Calculated properties

compound	space group	system	functional	remark	result
baddeleyite (zirconium(IV) oxide)	-	(Al_Zr–La_Zr) defect complex, charge -2, atom: O with 1 Al at 1.84 Å, 1 Zr at 2.07 Å and 1 La at 2.32 Å, 1.8 Å from the defect	r2SCAN ΔSCF	such values missed their lab check	O 1s binding energy shift with respect to the corresponding site in the pristine bulk -0.89 eV; ΔE_B(O 1s) relative to the perfect-crystal O site average -1.11 eV; initial-state O 1s binding-energy shift with respect to the corresponding site in the pristine crystal -1.08 eV; final-state contribution to the O 1s core-level shift relative to the same site in the perfect crystal 0.19 eV
SiO2 on Si0.5Ge0.5(001) pseudomorphic to Si	-	O atom (bonded to 1 Si at 1.53 Å; 0.0 Å from the defect's centre; 5.5 Å into the amorphous SiO2 from the interface) at an O dangling bond (backed by one Si) (charge -1; 5.5 Å into the amorphous SiO2 from the interface) in a stack	r2SCAN ΔSCF on HSE06 geometries	atoms' shifts narrowly missed their lab check; one small model of the interface; the alloy is an ordered stand-in	O 1s CLS vs. mean BE inside defect-free a-SiO2 -5.36 eV
a-In–Ga–Zn–O with cation ratio In:Ga:Zn = 4:2:3	-	O atom (neighbours Ga at 1.91 Å (which has 4 O), Zn at 2.00 Å (3 O), In at 2.13 Å (5 O); 2.35 Å from the defect) at an O vacancy with one H 3.7 Å away (charge -1; as H on metal; the missing O was bonded to 1 In, 1 Ga and 2 Zn; the metals nearest to the vacant site are Zn at 1.6 Å, In at 2.0 Å, In at 2.2 Å, Zn at 2.3 Å and Ga at 3.0 Å)	r2SCAN ΔSCF	not checked against measurements; a learned potential made the glass; it may ionize in a larger cell; metals trap two of the electrons, and in HSE06 such forms are almost never as stable as charge +1; without the cell's charged background, about 0.2 eV higher per unit of positive charge	O 1s chemical shift in binding energy, referenced to the average of all O sites in the defect-free film -0.37 eV
tetragonal strontium titanium trioxide	I4/mcm, #140	(Sc_Ti–Sc_Ti) defect complex, charge 0, atom: O with 2 Sc at 1.98 to 2.02 Å and 2 Sr at 2.47 to 2.56 Å, 2.0 Å from the defect	r2SCAN ΔSCF	such values missed their lab check	O 1s binding energy shift with respect to the corresponding site in the pristine bulk -0.44 eV; ΔE_B(O 1s) relative to the perfect-crystal O site average -0.45 eV; initial-state O 1s binding-energy shift with respect to the corresponding site in the pristine crystal -0.72 eV; final-state contribution to the O 1s core-level shift relative to the same site in the perfect crystal 0.28 eV
hydroxylated hexagonal La2O3(0001), with 10.0 OH per nm²	-	O atom (bonded to C; accepting 3 H bonds from O) of intact adsorbed hexafluoroacetylacetone (enol), coverage 0.83 per nm²	HSE06 ΔSCF on r2SCAN+rVV10 geometries	not checked against measurements; one of several forms of this termination; the surface is metastable, as it has a lower form; a bond of the surface opens; a little less sure, as it converged slowly	O 1s XPS binding-energy shift relative to O bonded to C in gaseous 1,1,1,5,5,5-hexafluoro-2,4-pentanedione -4.32 eV
nitrided SiO2 on the polar faces of 4H-SiC	-	O atom (bonded to 2 Si at 1.59 to 1.61 Å with an angle of 137°; 3.7 Å from the defect's centre; 3.1 Å into the amorphous SiO2 from the interface at the Si face (0001) of 4H-SiC) at a Si dangling bond (backed by three C) with added F (charge 0; at the interface at the Si face (0001) of 4H-SiC) in a stack	PBEsol ΔSCF on HSE06 geometries	atoms' shifts narrowly missed their lab check; one small model of the interface	O 1s core-level shift (CLS) referenced to the same atom in the defect-free cell -0.05 eV; initial-state O 1s binding energy shift relative to the same atom in the defect-free structure -0.07 eV; final-state component of the O 1s CLS vs. the same atom in the defect-free cell 0.02 eV
HfO2 on (001)-oriented Si	-	O atom (bonded to 1 Si at 1.61 Å and 1 Hf at 1.98 Å with an angle of 155°; 3.2 Å from the defect's centre; 0.9 Å into the amorphous HfO2 from the interface) at a Si dangling bond (backed by three Si) (charge 0; spin moment 1 μB; 0.7 Å into the Si from the interface) in a stack	r2SCAN ΔSCF on HSE06 geometries	atoms' shifts narrowly missed their lab check; one small model of the interface; the mean of any spin-split line	O 1s core-level shift (CLS) referenced to the same atom in the defect-free cell -0.05 eV
a-SiO2/a-InGaZnO4 stack	-	O atom (bonded to 1 H at 0.97 Å, 1 Si at 1.67 Å and 1 Zn at 2.05 Å; bonded to the added H; at the interface) at interstitial H (charge +1; 0.6 Å into the amorphous SiO2 from the interface) in a stack	r2SCAN ΔSCF on HSE06 geometries	atoms' shifts narrowly missed their lab check; one small model of the interface	O 1s core-level shift (CLS) referenced to the same atom in the defect-free cell 3.60 eV
a-InZnO (In:Zn = 1:1)	-	O atom (neighbours Zn at 1.90 Å (which has 4 O), Zn at 1.97 Å (4 O), Zn at 2.01 Å (4 O), In at 2.07 Å (5 O); 2.3 Å from the defect) at an O vacancy (charge +2; the missing O was bonded to 2 In and 2 Zn; nearest metals In at 2.2 Å, Zn at 2.3 Å, Zn at 2.5 Å, In at 2.7 Å and Zn at 2.9 Å)	LAK ΔSCF on r2SCAN geometries	not checked against measurements; a learned potential made the glass; includes a lasting rearrangement of the glass; without the cell's charged background, about 0.2 eV higher per unit of positive charge	O 1s chemical shift in binding energy, referenced to the average of all O sites in the defect-free film 0.41 eV
clean (010)-oriented NiSi surface (Pnma convention, b shorter than a and c)	-	O atom (bonded to H and Si, and to Si of the surface) of intact adsorbed SiMe3(OH), surface coverage 0.89 nm⁻²	r2SCAN ΔSCF on r2SCAN+rVV10 geometries	not checked against measurements; the thin slab distorts; the surface is metastable, as it has a lower form	core-level O 1s binding-energy shift (relative to O bonded to H and Si in gaseous SiMe3(OH), after adding the adsorbate-free surface's work function) 0.05 eV; initial-state part of the O 1s shift (relative to O bonded to H and Si in gaseous SiMe3(OH), after adding the adsorbate-free surface's work function) 3.23 eV; final-state (screening) part of the O 1s shift (relative to O bonded to H and Si in gaseous SiMe3(OH), after adding the adsorbate-free surface's work function) -3.18 eV
non-crystalline InGaZnO4 formed by cooling at 3 kelvin per picosecond	-	O atom (neighbours Ga at 1.82 Å (which has 4 O), Ga at 2.07 Å (4 O), In at 2.12 Å (6 O); 3.53 Å from the defect) at an O vacancy holding one H (charge -1; as H on metal; the missing O was bonded to 1 In, 1 Ga and 2 Zn; nearest metals Zn at 1.3 Å, Ga at 1.9 Å, Zn at 1.9 Å, In at 2.6 Å and Ga at 3.2 Å)	r2SCAN ΔSCF	not checked against measurements; a learned potential made the glass; it may ionize in a larger cell; metals trap two of the electrons, and in HSE06 such forms are almost never as stable as charge +1; without the cell's charged background, about 0.2 eV higher per unit of positive charge	O 1s chemical shift in binding energy, referenced to the average of all O sites in the defect-free film -0.46 eV
a-Ga2O3	-	O atom (of a hydroxyl; neighbours Ga at 1.96 Å (which has 5 O), Ga at 1.97 Å (6 O), Ga at 2.33 Å (5 O); H at 0.966 Å; 0.97 Å from the defect) at interstitial H (charge -1; as a hydroxyl; nearest metals Ga at 2.5 Å, Ga at 2.6 Å, Ga at 2.9 Å, Ga at 3.2 Å and Ga at 3.2 Å)	r2SCAN ΔSCF	a learned potential made the glass; it may ionize in a larger cell; metals trap two of the electrons; without the cell's charged background, about 0.2 eV higher per unit of positive charge	O 1s chemical shift in binding energy, referenced to the average of all O sites in the defect-free film 1.06 eV
HfO2/SiO2/(110) Si heterostructure	-	O atom (bonded to 3 Hf at 2.02 to 2.28 Å; 5.2 Å from the defect's centre; 3.2 Å into the amorphous HfO2 from the SiO2/HfO2 interface nearest the channel's lower face) at interstitial H (charge +1; 5.2 Å into the amorphous HfO2 from the SiO2/HfO2 interface nearest the channel's lower face) in a stack	HSE06 ΔSCF	atoms' shifts narrowly missed their lab check; one small model of the interface; includes a wider rearrangement of the stack; includes this model's interface dipole	O 1s core-electron binding energy (CEBE) minus its mean inside the amorphous SiO2 on the channel's top face without the defect -1.27 eV
amorphous SiO2 with a surface OH density of 4.1 nm⁻²	-	O atom (in C2H7O3Si; bonded to C and Si; accepting an H bond from O) of the adsorbed product of the step O-Si(OMe)3* + H2O → O-Si(OH)(OMe)2* + MeOH (earlier: Si(OMe)4 binds at O-H and loses OMe as MeOH), surface coverage 0.69 nm⁻²	r2SCAN ΔSCF on r2SCAN+rVV10 geometries	not checked against measurements; one small patch, and a learned potential made the glass; the surface is metastable, as it has a lower form; the product may have lower forms	core-level O 1s binding-energy shift (relative to O bonded to C and Si in gaseous Si(OMe)4) 0.35 eV; initial-state part of the O 1s shift (relative to O bonded to C and Si in gaseous Si(OMe)4) 1.07 eV; final-state (screening) part of the O 1s shift (relative to O bonded to C and Si in gaseous Si(OMe)4) -0.72 eV
pristine p(2×2)-reconstructed Si(100) with buckled dimers	-	O atom (in ClMoO2; bonded to Mo, and to Si of the surface; one of 2 alike) of reacted MoO2Cl2 (split into ClMoO2 (on Si) and Cl (on Si)), surface coverage 0.85 nm⁻²	HSE06 ΔSCF on r2SCAN+rVV10 geometries	not checked against measurements; other products may be lower	ΔBE(O 1s) vs. O bonded to Mo in MoO2Cl2(g) -2.83 eV
Si4O5N2 on (001)-oriented Si	-	O atom (bonded to 2 Si at 1.60 to 1.61 Å with an angle of 164°; 3.5 Å from the defect's centre; 0.6 Å into the amorphous Si4O5N2 from the interface) at a Si dangling bond (backed by three Si, a model of the Pb1 centre) with added SH (charge 0; 0.4 Å into the Si from the interface) in a stack	PBEsol ΔSCF on HSE06 geometries	atoms' shifts narrowly missed their lab check; one small model of the interface	O 1s core-level shift (CLS) referenced to the same atom in the defect-free cell 0.10 eV; initial-state O 1s binding energy shift relative to the same atom in the defect-free structure 0.13 eV; final-state component of the O 1s CLS vs. the same atom in the defect-free cell -0.03 eV
a-Al2O3/a-InGa3Zn2O8 stack	-	O atom (bonded to 1 H at 1.00 Å and 2 Al at 1.78 to 1.86 Å; bonded to the added H; 1.9 Å into the amorphous Al2O3 from the interface) at an O vacancy with added 2 H (charge +4; 0.4 Å into the amorphous Al2O3 from the interface) in a stack	r2SCAN ΔSCF on HSE06 geometries	atoms' shifts narrowly missed their lab check; one small model of the interface; includes a wider rearrangement of the stack; an unsure alignment; the passivant doesn't stay bonded at the defect	O 1s core-level shift (CLS) referenced to the same atom in the defect-free cell 2.31 eV
a-InZnO (In:Zn = 2:1)	-	O atom (of a hydroxyl; neighbours In at 2.20 Å (which has 5 O), In at 2.32 Å (6 O), In at 2.41 Å (6 O); H at 1.027 Å; 1.03 Å from the defect) at an O vacancy holding two H (charge +2; as one H on metal and a hydroxyl; the missing O was bonded to 2 In and 2 Zn; nearest metals Zn at 2.2 Å, In at 2.2 Å, Zn at 2.3 Å, In at 2.6 Å and In at 2.9 Å)	r2SCAN ΔSCF	a learned potential made the glass; includes a lasting rearrangement of the glass; without the cell's charged background, about 0.2 eV higher per unit of positive charge	O 1s chemical shift in binding energy, referenced to the average of all O sites in the defect-free film 1.15 eV
MgO (magnesium monoxide)	-	(Na_Mg–H_i) defect complex, charge 0, atom: O with 1 H at 0.97 Å, 5 Mg at 2.09 to 2.29 Å and 1 Na at 2.35 Å, 1.0 Å from the defect	PBEsol ΔSCF on r2SCAN geometries	such values missed their lab check	O 1s core-level binding energy shift from the defect-free crystal 2.55 eV
hexagonal germanium(IV) oxide	-	(Hf_Ge–V_O) defect complex, charge +2, atom: O with 1 Ge at 1.74 Å and 1 Hf at 1.97 Å, 1.9 Å from the defect	r2SCAN ΔSCF	such values missed their lab check	O 1s core-level binding energy shift from the defect-free crystal 0.24 eV; initial-state O 1s binding-energy shift with respect to the pristine crystal 0.43 eV; screening contribution to the O 1s binding-energy shift with respect to the pristine crystal -0.19 eV
a-In–Ga–Zn–O with cation ratio In:Ga:Zn = 2:1:3	-	O atom (neighbours Ga at 1.91 Å (which has 4 O), Zn at 2.10 Å (4 O), Zn at 2.17 Å (4 O), In at 2.26 Å (5 O); 2.95 Å from the defect) at interstitial H (charge -1; as H on metal; nearest metals Zn at 1.7 Å, Zn at 1.8 Å, Zn at 1.9 Å, Ga at 3.5 Å and In at 3.5 Å)	LAK ΔSCF on r2SCAN geometries	not checked against measurements; a learned potential made the glass; usually not the lowest form at this charge; includes a lasting rearrangement of the glass; without the cell's charged background, about 0.2 eV higher per unit of positive charge	O 1s chemical shift in binding energy, referenced to the average of all O sites in the defect-free film 0.46 eV
interface model of orthorhombic Hf0.5Zr0.5O2(100) on a-SiO2	-	O atom (bonded to 1 Si at 1.70 Å, 1 Hf at 2.11 Å and 1 Zr at 2.24 Å; 2.4 Å from the defect's centre; 0.4 Å into the orthorhombic Hf0.5Zr0.5O2 from the interface) at an O vacancy with 2 La in place of Zr and Hf beside it (charge 0; 0.8 Å into the orthorhombic Hf0.5Zr0.5O2 from the interface) in a stack	HSE06 ΔSCF	atoms' shifts narrowly missed their lab check; one small model of the interface; the alloy is an ordered stand-in	O 1s BE shift with respect to the mean line of pristine o-Hf0.5Zr0.5O2 1.16 eV
monoclinic HfO2	P21/c	Ca on Hf's site next to interstitial Cu, charge -3, atom: O with 2 Hf at 2.05 to 2.06 Å, 1 Cu at 2.07 Å, 1 Ca at 2.28 Å and 1 O at 2.51 Å, 2.1 Å from the defect	r2SCAN ΔSCF	such values missed their lab check	O 1s binding energy shift with respect to the corresponding site in the pristine bulk -1.35 eV; ΔE_B(O 1s) relative to the perfect-crystal O site average -1.59 eV; initial-state O 1s binding-energy shift with respect to the corresponding site in the pristine crystal -0.96 eV; final-state contribution to the O 1s core-level shift relative to the same site in the perfect crystal -0.39 eV
amorphous In-Zn oxide (In:Zn = 1:2)	-	O atom (neighbours Zn at 1.86 Å (which has 4 O), Zn at 1.98 Å (3 O), In at 2.07 Å (5 O); 2.67 Å from the defect) at interstitial H (charge -1; as H on metal; nearest metals Zn at 1.6 Å, In at 2.2 Å, Zn at 2.4 Å, Zn at 3.1 Å and In at 3.3 Å)	HSE06 ΔSCF on r2SCAN geometries	not checked against measurements; a learned potential made the glass; usually not the lowest form at this charge; without the cell's charged background, about 0.2 eV higher per unit of positive charge	O 1s chemical shift in binding energy, referenced to the average of all O sites in the defect-free film -0.58 eV
SiO2 on (111)-oriented Si	-	O atom (bonded to 1 H at 0.96 Å and 1 Si at 1.61 Å with an angle of 115°; 3.1 Å from the defect's centre; 4.5 Å into the amorphous SiO2 from the interface) at a Si dangling bond (backed by two O and one Si) with added F (charge 0; 1.6 Å into the amorphous SiO2 from the interface) in a stack	r2SCAN ΔSCF on HSE06 geometries	atoms' shifts narrowly missed their lab check; one small model of the interface	O 1s core-level shift (CLS) referenced to the same atom in the defect-free cell -0.45 eV
rhombohedral perovskite lanthanum aluminium oxide	-	(V_Al–H_i) defect complex, charge -2, atom: O with 1 H at 0.98 Å, 1 Al at 1.93 Å and 4 La at 2.48 to 2.88 Å, 1.0 Å from the defect	HSE06 ΔSCF on r2SCAN geometries	such values missed their lab check	O 1s core-level binding energy shift from the defect-free crystal 1.39 eV
a-InZnO (In:Zn = 1:5)	-	O atom (neighbours Zn at 1.89 Å (which has 3 O), Zn at 1.95 Å (4 O), Zn at 1.98 Å (4 O), Zn at 2.03 Å (4 O); 3.03 Å from the defect) at an O vacancy with one H 2.6 Å away (charge +1; as H on metal; the missing O was bonded to 1 In and 3 Zn; the metals nearest to the vacant site are Zn at 2.4 Å, Zn at 2.6 Å, Zn at 2.7 Å, In at 2.9 Å and Zn at 3.1 Å)	r2SCAN ΔSCF	not checked against measurements; a learned potential made the glass; includes a lasting rearrangement of the glass; without the cell's charged background, about 0.2 eV higher per unit of positive charge	O 1s chemical shift in binding energy, referenced to the average of all O sites in the defect-free film 0.55 eV
a-GaZnO (Ga:Zn = 1:2)	-	O atom (of those within 4 Å) whose 1s level changes most at an O vacancy holding one H (charge -1; with two electrons trapped on metals)	HSE06 ΔSCF on r2SCAN geometries	not checked against measurements; a learned potential made the glass; without the cell's charged background, about 0.2 eV higher per unit of positive charge; some sites may ionize in a larger cell; some sites include a lasting rearrangement of the glass; most sites are probably less stable than at charge +1	mean O 1s binding energy of 23 sites minus that of all O atoms in the defect-free film -0.37 eV; lowest O 1s core-level shift among 23 sites, relative to the mean O 1s binding energy of the defect-free film -0.96 eV; maximum ΔE_B(O 1s) over 23 sites, referenced to the mean for O in the defect-free film 0.19 eV; ΔBE(O 1s) vs. the defect-free film's O mean, avg. of the 7 sites bonded to 1 Ga + 2 Zn -0.45 eV; ΔBE(O 1s) vs. the defect-free film's O mean, avg. of the 6 sites bonded to 1 Ga + 3 Zn -0.23 eV; O 1s XPS binding-energy shift from the element's average in the defect-free film (mean over the 6 sites 4-fold coordinated by Zn) -0.42 eV
slab of GaN with SiO2-covered polar faces	-	added O atom (bonded to 1 H at 0.97 Å and 2 Ga at 1.99 to 2.01 Å; 0.6 Å into the amorphous SiO2 from the interface at the Ga face (0001) of GaN) at a Ga dangling bond (backed by three N) with added OH (charge 0; 0.4 Å into the amorphous SiO2 from the interface at the Ga face (0001) of GaN) in a stack	HSE06 ΔSCF	atoms' shifts narrowly missed their lab check; one small model of the interface	O 1s CLS vs. mean BE inside defect-free a-SiO2 -0.15 eV
HfZrO4 (hafnium zirconate)	Pc, #7	(Ta_Hf–V_O) defect complex, polar orthorhombic phase, Hf and Zr in alternate (001) planes, charge -1, on the O site with 2 Hf at 2.12 to 2.24 Å and 2 Zr at 2.15 to 2.26 Å, atom: O with 1 Ta at 1.96 Å and 2 Zr at 2.08 to 2.14 Å, 2.0 Å from the defect	PBEsol ΔSCF on r2SCAN geometries	such values missed their lab check	O 1s binding energy shift with respect to the corresponding site in the pristine bulk 0.38 eV; ΔE_B(O 1s) relative to the perfect-crystal O site average 0.16 eV
a-In–Ga–Zn–O with cation ratio In:Ga:Zn = 1:2:1	-	O atom (neighbours Ga at 1.81 Å (which has 4 O), Ga at 1.86 Å (4 O), In at 2.25 Å (4 O); 2.67 Å from the defect) at an O vacancy holding one H (charge -1; as H on metal; the missing O was bonded to 1 In, 1 Ga and 1 Zn; nearest metals Zn at 1.7 Å, Ga at 1.9 Å, In at 2.6 Å, Ga at 3.0 Å and Ga at 3.4 Å)	HSE06 ΔSCF on r2SCAN geometries	not checked against measurements; a learned potential made the glass; it may ionize in a larger cell; metals trap two of the electrons, and in HSE06 such forms are almost never as stable as charge +1; without the cell's charged background, about 0.2 eV higher per unit of positive charge	O 1s chemical shift in binding energy, referenced to the average of all O sites in the defect-free film -0.14 eV
Al2O3 on (0001)-oriented SiC (4H polytype)	-	O atom (bonded to 1 Si at 1.67 Å and 1 Al at 1.77 Å with an angle of 127°; 2.3 Å from the defect's centre; 0.9 Å into the amorphous Al2O3 from the interface at the Si face (0001) of 4H-SiC) at an O vacancy (charge +2; 2.9 Å into the amorphous Al2O3 from the interface at the Si face (0001) of 4H-SiC) in a stack	HSE06 ΔSCF	atoms' shifts narrowly missed their lab check; one small model of the interface; includes a wider rearrangement of the stack; atoms move off their sites	O 1s core-level shift (CLS) referenced to the same atom in the defect-free cell -0.34 eV